Calculated properties

1. reaction SiH3CH3* → CH3* + SiH3* on Co/Si-terminated CoSi(100) precovered with 1.9 (EtCp) per nm², simulation cell of 1.56 nm² in the surface plane: r²SCAN+rVV10//rev-vdW-DF2 (remark: the same calculation in rev-vdW-DF2 missed its lab check on clean surfaces' barriers; it may split as it lands; the slab's lower magnetic state isn't used) forward barrier Ea,fwd, referenced to the adsorbed reactant 1.00 eV
2. hafnium zirconate (HfZrO₄) in Pc, Mg_Hf–Ti_Hf pair, polar orthorhombic phase, Hf and Zr in alternate (001) planes, charge -1, spin 1/2, about C1 symmetry, nucleus: Zr with 7 O at 2.03 to 2.29 Å, 2.29 Å from the atom with the most spin: DD-PBE0 on HSE06 geometries (remark: this charge is never the stable one) ⁹¹Zr nuclear quadrupole coupling constant (NQCC) -42.7 MHz, Voronoi spin population of the atom -0.010 electrons
3. NO on the Si/Ti-terminated C54 TiSi₂(131) surface (a < b < c setting): rev-vdW-DF2 nearest surface Si distance from adsorbate N 1.79 Å, nearest surface Ti distance from adsorbate N 1.99 Å, nearest surface Ti distance from adsorbate O 1.89 Å, intra-adsorbate N–O bond length 1.40 Å
4. one In atom on free-standing pristine monolayer 1H-WSe2, at 6% biaxial tension, where it lands: r²SCAN+rVV10 (remark: the spin state depends on the k-mesh) Hirshfeld spin moment of In 0.00 μB, spin moment of the whole cell (N↑ − N↓) 1 μB
5. silanol-terminated SiO₂(101) in the α-cristobalite structure, αOH = 4.9 OH/nm² (single silanols only), reaction O-WF5* + AlMe3 → O-WMeF4* + AlMe2F (ligand swap with a co-reactant; following O-H* + WF6 → O-WF5* + HF; the grafted W is bonded to one O of the surface), 1.63 nm² slab cell: transition-state theory on rev-vdW-DF2//r²SCAN+rVV10 (remark: not checked against measurements; a higher saddle may lie on the way; a lower path may exist) lg(k/s⁻¹), adsorbed state → TS, at 300 °C 4.6, lg(k/s⁻¹), adsorbed state → TS, at 400 °C 5.6
6. aqueous cleavage of the Si-O bond of Si(OH)3-OPO(OH)2 (a cluster model of phosphosilicate glass) by OH⁻ with N(CH3)4⁺, 3 additional explicit water molecules, 1 M preassociated etchant, associative pathway: ωB97M-V/SMD//B3LYP-D4 (remark: this method missed its lab check) ΔE_elec of the reactant complex vs. separated reactants -184.7 kJ mol⁻¹, TS1 electronic energy relative to infinitely separated reactants (Si-O bond forming, H transferring) -127.9 kJ mol⁻¹, electronic energy of INT (adduct) relative to infinitely separated reactants -148.2 kJ mol⁻¹, electronic energy of TS2 (Si-O bond cleavage) relative to the separated reactants -143.1 kJ mol⁻¹, E_elec(PC) rel. to isolated reactants -178.9 kJ mol⁻¹
7. Ge₄SeS₃ in P1̄, K_Ge, an ordered alloy, on the 2i site with 3 S neighbours at a mean 2.44 Å, with chemical potentials relative to the elements of 0 eV for K and 0 eV for Ge: r²SCAN+rVV10 with HSE06 band edges (remark: not checked against measurements) defect formation energy at the valence band maximum (q = -1) -1.25 eV, formation energy for EF in the middle of the band gap -2.06 eV
8. clean (110) surface of InAs, reaction SiH3(NiPr2) → SiH3* + NiPr2* (dissociative adsorption), 1.57 nm² slab cell: transition-state theory on rev-vdW-DF2//r²SCAN+rVV10 (remark: r2SCAN+rVV10 missed its lab check on barriers; a lower path may exist) lg(k/s⁻¹), adsorbed state → TS, at 100 °C -5.8, lg(k/s⁻¹), adsorbed state → TS, at 200 °C -2.0, lg(k/s⁻¹), adsorbed state → TS, at 300 °C 0.5, lg(k/s⁻¹), adsorbed state → TS, at 400 °C 2.3
9. gaseous SiClI3: ωB97X-D3(BJ) electric dipole moment 0.44 D
10. bixbyite indium sesquioxide in Ia3̄, Au_In, In site type: 6 × O at mean 2.18 Å, spin polarization 1 μB at q = +1 and 0 μB at q = 0, metastable minimum used for q = 0: DD-r²SCAN + one-dimensional multiphonon theory with HSE06 coupling (remark: one charge is never the lowest (negative U); other routes probably dominate; such values missed their lab check badly, and real capture can be far faster) σn (direct multiphonon, 300 K, q = +1) 2.8e-15 cm²
11. 4H-carborundum, Ti_Si–Cᵢ pair, 4H polytype, charge +1, spin 1/2, on the quasi-cubic site of Si, about Cs symmetry, nucleus: C with 1 C at 1.29 Å, 1 Si at 1.78 Å and 1 Ti at 2.07 Å, part of the defect, 1.29 Å from the atom with the most spin: HSE06 (remark: this charge is never the stable one) isotropic HFCC for ¹³C -13.5 MHz, dipolar ¹³C hyperfine coupling constant T (A∥ = a_iso + 2T) 16.0 MHz, Voronoi spin population of the atom 0.134 electrons, p contribution to the site's PAW-sphere spin magnetisation 0.063 electrons
12. the reaction HCOOH* → COOH* + H* on Ru(0001) precovered with 1.3 chd per nm², 1.59 nm² cell, chd: 1,3-cyclohexadiene: harmonic transition-state theory on rev-vdW-DF2 (remark: this method missed its lab check on clean surfaces' barriers; the search may have missed a lower arrangement of the layer) log₁₀ of the forward rate constant kf (s⁻¹) at 200 °C 11.8, log₁₀ of the forward rate constant kf (s⁻¹) at 300 °C 11.9, log₁₀ of the forward rate constant kf (s⁻¹) at 400 °C 12.0, log10 of the reverse rate constant in s⁻¹ at 300 °C, per site at unit coverages 4.4